formula  symmetry  theory  density of states at the Fermi level [per eV per atom]
Pd1 S1 Se2 Y4  #10  r2SCAN  0.49
Ba1 Ge1 Mg2 Si1  #107  r2SCAN  0.16